Calculated properties

low quartz (SiO2), (Mg_Si–C_O) defect complex, charge -1, spin 1/2, about C1 symmetry, nucleus: O with 2 Si at 1.59 to 1.63 Å, 2.87 Å from the atom with the most spin; r2SCAN on HSE06 geometries (remark: in a test radical the isotropic part was over 25% off the all-electron value); ¹⁷O isotropic hyperfine coupling constant: -21.0 MHz; A_dip(¹⁷O) (A∥ = A_iso + 2A_dip): -2.84 MHz
baddeleyite-type HfO2, (v_O–v_O) defect complex, charge -1, spin 1/2, on the O site with 4 Hf at a mean 2.20 Å and the O site with 4 Hf at a mean 2.20 Å, about Ci symmetry, nucleus: O with 3 Hf at 2.05 to 2.10 Å, 2.05 Å from the atom with the most spin, mean of 2 alike; HSE06 hybrid DFT; ¹⁷O isotropic hyperfine coupling constant: 2.19 MHz; A_dip(¹⁷O) (A∥ = A_iso + 2A_dip): -1.56 MHz; ¹⁷O NQCC: -0.77 MHz; EFG asymmetry parameter η: 0.68; atomic spin population (Voronoi partitioning): 0.017 electrons; spin-up minus spin-down p occupation in the atom's PAW sphere: -0.001 electrons
theta-Al2O3 (space group C2/m, no. 12), v_O, charge -1, spin 1/2, on the O site with 3 Al at a mean 1.79 Å, about Cs symmetry, nucleus: O with 3 Al at 1.75 to 1.90 Å, 1.9 Å from the atom with the most spin, mean of 2 alike; HSE06 hybrid DFT; ¹⁷O isotropic hyperfine coupling constant: -41.0 MHz; A_dip(¹⁷O) (A∥ = A_iso + 2A_dip): -3.60 MHz; ¹⁷O NQCC: 2.72 MHz; EFG asymmetry parameter η: 0.26; atomic spin population (Voronoi partitioning): 0.030 electrons; s-orbital spin population in the atom's PAW sphere: 0.004 electrons